Within r2SCAN with HSE06 band edges, an Y monovacancy in gamma-yttrium disilicate is found to have a number of unpaired electrons in the -2 charge state of 1 and a number of unpaired electrons in the -3 charge state of 0.00.

A La substitutional on Hg in ordered Hg0.25Cd0.75Cl2 [R-3m, #166] was studied in r2SCAN+rVV10 with HSE06 band edges, where its number of unpaired electrons in the +1 charge state equals 0.00, its number of unpaired electrons in the 0 charge state equals 1 and its number of unpaired electrons in the -1 charge state equals 0.00.

Within r2SCAN with HSE06 band edges, an Al substitutional on Mg in SnMgAg2S4 [I-4, #82] (remark: further charges may be stable) is found to have a number of unpaired electrons in the +1 charge state of 0.00 and a number of unpaired electrons in the 0 charge state of 1.

Zn on Ga's site in Mg2GaSbN4 [Pmn21] was studied in r2SCAN with HSE06 band edges, where its number of unpaired electrons in the 0 charge state equals 1 and its number of unpaired electrons in the -1 charge state equals 0.00.

Within r2SCAN with HSE06 band edges, an interstitial Cr atom in zincblende cadmium sulfide [F-43m, #216] (remark: further charges may be stable) is found to have a number of unpaired electrons in the +3 charge state of 3, a number of unpaired electrons in the +2 charge state of 4 and a number of unpaired electrons in the +1 charge state of 5.

A Te antisite on the Cd site in BeCd3Te4 [I-42m, #121] (position 2a, x/a = 0, y/b = 0, z/c = 0) was studied in r2SCAN+rVV10 with HSE06 band edges, where its number of unpaired electrons in the +2 charge state equals 0.00, its number of unpaired electrons in the +1 charge state equals 1, its number of unpaired electrons in the 0 charge state equals 0.00, its number of unpaired electrons in the -1 charge state equals 1 and its number of unpaired electrons in the -2 charge state equals 0.00.

Within r2SCAN with HSE06 band edges, a Zn monovacancy in ordered Mg0.75Zn0.25O [Pm-3m, #221] (remark: further charges may be stable) is found to have a number of unpaired electrons in the -1 charge state of 1 and a number of unpaired electrons in the -2 charge state of 0.00.

Within r2SCAN with HSE06 band edges, Co on Zn's site in wurtzite ZnO [P63mc] (remark: further charges may be stable) is found to have a number of unpaired electrons in the +1 charge state of 4 and a number of unpaired electrons in the 0 charge state of 3.

Within r2SCAN with HSE06 band edges, C on O's site in Sc6TeO12 [R-3] (site 18f at 0.03 0.19 0.88) is found to have a number of unpaired electrons in the -2 charge state of 0.00.

Within r2SCAN with HSE06 band edges, a Ga antisite on the La site in strontium lanthanum gallate [I4mm, #107] is found to have a number of unpaired electrons in the +1 charge state of 1, a number of unpaired electrons in the 0 charge state of 0.00 and a number of unpaired electrons in the -2 charge state of 0.00.

Within r2SCAN with HSE06 band edges, a C substitutional on O in ZnBaTe2O7 [Ama2, #40] (Wyckoff 4b, (x, y, z) = (0.25, 0.48, 0.97)) (remark: further charges may be stable) is found to have a number of unpaired electrons in the +4 charge state of 0.00, a number of unpaired electrons in the +3 charge state of 1, a number of unpaired electrons in the +2 charge state of 0.00 and a number of unpaired electrons in the 0 charge state of 0.00.

Within r2SCAN with HSE06 band edges, a F substitutional on O in GeSi2O6 [C2/c, #15] (at (0.11, 0.12, 0.55), Wyckoff 8f) is found to have a number of unpaired electrons in the +1 charge state of 0.00, a number of unpaired electrons in the 0 charge state of 1 and a number of unpaired electrons in the -1 charge state of 0.00.